Computed values

Q: What does r2SCAN+rVV10 give for the band of the antisymmetric deformation of CH3 bonded to In (4 modes per cell) at the reacting site after the step O-SiMe3* + InMe3 → O-InMe2* + SiMe4 (earlier: SiMe3(NMe2) binds at O-H and loses NMe2 as HNMe2) on alpha-cristobalite SiO2 (101) surface carrying 4.9 × 10¹⁴ single silanols/cm² (cell covering 1.6 square nanometres) (remark: such values missed their lab check in r2SCAN+rVV10; the product may have lower forms)?
A: The harmonic wavenumber (intensity-weighted mean) is 1446 cm-1 and the harmonic wavenumber with D in place of H is 1047 cm-1.